CdCoO2 (space group P-4m2) by SevenNet-l3i5 (machine-learned potential) (remark: not the ground state) → Hill shear modulus 21.05 GPa, E_VRH 58.76 GPa, elastic stiffness constant C11 133.8 GPa, elastic stiffness constant C12 56.07 GPa, elastic stiffness constant C13 87.97 GPa, elastic stiffness constant C33 117.2 GPa
VOCl, isolated sheet by r²SCAN → largest single-site spin moment (m_max) 1.877 μB
Al2AsSb (space group P3m1) by PBE+D4 → B0 61 GPa
ZrTi3O8 (space group P1), -1% biaxial strain in the (001) plane by PBE → volume 12.3 Å³ per atom
WMoO6 (space group Pmm2) by PET-OMAD-S (machine-learned potential) → volume 14.0 Å³ per atom
fluorite TiO2 (space group Fm-3m) by r²SCAN → ρ_calc 4.816 g/cm^3, average nearest-neighbour interatomic distance 2.076 angstrom, lattice constant a 4.794 angstrom, mean distance between the titanium site and the 8 closest atoms 2.076 angstrom [experiment: TiO2 (tetragonal): density = 4.25 g/cm³ (theoretical (fully dense))]
TaVCo6 (space group P-6m2), at 12 gigapascals by PBEsol → theoretical bandgap 0.00 eV
GeSi3 (space group P3m1) by LDA → theoretical bandgap 0.32 eV
AgGaO2 (space group P4/mmm) by LDA → density of states N(E) averaged over approximately EF ± 0.2 eV 0.228 states/eV per atom, average Fermi velocity 2.013 10⁵ m/s
PbAu2O4 (space group I41/a) by MACE-MPA-0 (machine-learned potential) → B0 66 GPa
HfTiO4 (space group Cmmm) by PBE+U (remark: doubtful: it includes the strain energy of another functional's geometry) → energy per atom referenced to the P4/mmm structure -129.8 meV per atom
Pb3ZrTi2O9 (space group P4mm), [001] axis strained uniaxially by +1% by PW91 → hole effective mass (harmonic mean over directions) 0.493 m0